First-principles data

| Compound | Case | Theory | F-N separation at the saddle point (bond broken in the reaction) [Å] | Lower bound on the imaginary frequency of the transition state [cm^-1] |
|---|---|---|---|---|
| bare Al(111) | etch step NF3(g) → F (on 1 Al) + NF2 (on 2 Al) (NF3 breaking its N-F bond), 1.10 nm² cell | r2SCAN+rVV10 | 1.55 | 426 |